Formula & Space group & experimental value & Functional & Result \\
\hline
Ta2Ru3 & I4/mmm & - & r2SCAN meta-GGA & ρ 14.15 g/cm3; energy relative to competing phases 103 meV per atom; cohesive energy per atom 7.26 eV/atom; DOS at E$_{F}$ 0.51 per eV per atom \\
Na7EuBe8SiO4(AsO4)7 & C2 & - & PBE0 & ρ 3.49 g/cm3; energy relative to competing phases 15 meV per atom \\
h-BN-type zinc(II) oxide & P6$_{3}$/mmc, #194 & ZnO (P63mc): cohesive energy 728.18 kJ/mol, or 3.7735 eV per atom (atomisation enthalpy at 298 K); ZnO (phase not stated): density 5.68 g/cm³ (single crystal, hexagonal, class 6mm) & r2SCAN meta-GGA & ρ 5.97 g/cm3; energy relative to competing phases 59 meV per atom; cohesive energy per atom 3.73 eV/atom \\
Ag$_{15}$CuTa$_{15}$NbO$_{48}$ & P1, #1 & - & r2SCANh & ρ 9.07 g/cm3 \\
bismuth diselenide (BiSe$_{2}$) & C2/m, #12 & - & r2SCAN+rVV10 & ρ 7.27 g/cm3; energy relative to competing phases 16 meV per atom; cohesive energy per atom 2.98 eV/atom \\
LiZn2AlS4 & Pc & - & r2SCAN+rVV10 & ρ 3.14 g/cm3; energy relative to competing phases 10 meV per atom; cohesive energy per atom 3.84 eV/atom \\
ScFeSi & Pnma, #62 & - & r2SCAN meta-GGA & ρ 4.64 g/cm3; energy relative to competing phases -5 meV per atom; cohesive energy per atom 5.06 eV/atom; DOS at E$_{F}$ 0.41 per eV per atom \\
HfBe$_{2}$ & P6/mmm, #191 & density 8.322 g/cm³ (X-ray density) & r2SCAN+rVV10 & ρ 8.37 g/cm3; cohesive energy per atom 5.01 eV/atom; DOS at E$_{F}$ 0.491 per eV per atom \\
BaRh$_{8}$Ga$_{6}$Bi$_{2}$ & P4/mmm, #123 & - & r2SCAN meta-GGA & ρ 10.08 g/cm3; energy relative to competing phases 4 meV per atom; cohesive energy per atom 4.62 eV/atom; DOS at E$_{F}$ 0.29 per eV per atom \\
InGa$_{2}$F$_{9}$ & P321, #150 & - & r2SCAN meta-GGA & ρ 4.65 g/cm3; energy relative to competing phases 25 meV per atom; cohesive energy per atom 4.18 eV/atom \\
BaEuWO5 & Pnma & - & r2SCAN meta-GGA & ρ 8.10 g/cm3; energy relative to competing phases 22 meV per atom; cohesive energy per atom 6.24 eV/atom \\
Ni$_{3}$In$_{2}$Sn & Pmma, #51 & - & r2SCAN meta-GGA & ρ 8.53 g/cm3; energy relative to competing phases 1 meV per atom; cohesive energy per atom 3.91 eV/atom; DOS at E$_{F}$ 0.54 per eV per atom \\
Pt$_{17}$Ge$_{9}$ & Amm2, #38 & - & r2SCAN meta-GGA & ρ 15.93 g/cm3; energy relative to competing phases 68 meV per atom; cohesive energy per atom 5.42 eV/atom; DOS at E$_{F}$ 0.19 per eV per atom \\
Pd$_{8}$AlGe$_{2}$ & Immm, #71 & - & r2SCAN meta-GGA & ρ 10.31 g/cm3; energy relative to competing phases 23 meV per atom; cohesive energy per atom 4.54 eV/atom; DOS at E$_{F}$ 0.29 per eV per atom \\
K$_{2}$PbSnBr$_{2}$Cl$_{4}$ & P2$_{1}$/c, #14 & - & r2SCAN+rVV10 & ρ 3.68 g/cm3; energy relative to competing phases 38 meV per atom; cohesive energy per atom 3.25 eV/atom \\
MgTiS$_{2}$ & P6$_{3}$/mmc, #194 & - & r2SCAN meta-GGA & ρ 3.47 g/cm3; energy relative to competing phases 136 meV per atom; cohesive energy per atom 4.60 eV/atom \\
Zr$_{28}$Ti$_{8}$In$_{8}$Pb$_{5}$SnC$_{20}$Bi$_{6}$Te & Cm, #8 & - & r2SCAN meta-GGA & ρ 7.46 g/cm3; energy relative to competing phases 58 meV per atom; cohesive energy per atom 5.97 eV/atom; DOS at E$_{F}$ 0.26 per eV per atom \\
Ni7Al6Si2 & R-3m & - & r2SCAN meta-GGA & ρ 5.81 g/cm3; energy relative to competing phases 45 meV per atom; cohesive energy per atom 4.81 eV/atom; DOS at E$_{F}$ 0.32 per eV per atom \\
CaFe$_{2}$P$_{2}$ & I4/mmm, #139 & - & GGA-PBEsol & ρ 5.13 g/cm3; DOS at E$_{F}$ 0.38 per eV per atom \\
Zr4PbC3 & P63/mmc & - & r2SCAN meta-GGA & ρ 7.97 g/cm3; energy relative to competing phases 1 meV per atom; cohesive energy per atom 6.97 eV/atom; DOS at E$_{F}$ 0.28 per eV per atom \\
chromium oxide trifluoride (CrOF$_{3}$) & P4$_{1}$, #76 & - & r2SCAN+U+rVV10 & ρ 3.64 g/cm3; energy relative to competing phases 171 meV per atom \\
NaNiAsO4 & R-3 & - & r2SCAN+U+rVV10 & ρ 3.96 g/cm3; energy relative to competing phases 1 meV per atom \\
F2O4PaTa & Pnma & - & r2SCAN+rVV10 & ρ 6.14 g/cm3; cohesive energy per atom 7.11 eV/atom \\
GeSe2 & P21/c & GeSe2 (orthorhombic): density 4.345 g/cm³ & r2SCAN+D4 & ρ 4.55 g/cm3; energy relative to competing phases 9 meV per atom \\
Pt$_{2}$B & Pa$\bar{3}$, #205 & - & r2SCAN meta-GGA & ρ 17.46 g/cm3; energy relative to competing phases 60 meV per atom; cohesive energy per atom 6.08 eV/atom; DOS at E$_{F}$ 0.28 per eV per atom \\
Cs$_{7}$Zn$_{12}$GaSe$_{16}$ & P1, #1 & - & r2SCAN+rVV10 & ρ 5.05 g/cm3; energy relative to competing phases 38 meV per atom; cohesive energy per atom 3.02 eV/atom \\
Ho$_{3}$Ir & Pnma, #62 & - & r2SCAN meta-GGA & ρ 10.92 g/cm3; DOS at E$_{F}$ 0.86 per eV per atom \\
LuAc$_{2}$AlO$_{6}$ & R$\bar{3}$, #148 & - & r2SCAN meta-GGA & ρ 9.40 g/cm3; energy relative to competing phases 39 meV per atom; cohesive energy per atom 6.85 eV/atom \\
Sb$_{2}$F$_{3}$ & R3, #146 & - & r2SCAN+rVV10 & ρ 4.35 g/cm3; energy relative to competing phases 255 meV per atom; cohesive energy per atom 3.37 eV/atom \\
Cu$_{4}$Si$_{5}$O$_{12}$ & I$\bar{4}$, #82 & - & r2SCAN meta-GGA & ρ 1.99 g/cm3; energy relative to competing phases 129 meV per atom; cohesive energy per atom 5.65 eV/atom \\
NaHf$_{2}$N$_{3}$ & P$\bar{3}$m1, #164 & - & r2SCAN meta-GGA & ρ 9.28 g/cm3; energy relative to competing phases -146 meV per atom; cohesive energy per atom 6.36 eV/atom \\
PdGa$_{5}$Al$_{3}$O$_{14}$ & Cm, #8 & - & r2SCAN meta-GGA & ρ 5.26 g/cm3; cohesive energy per atom 5.26 eV/atom \\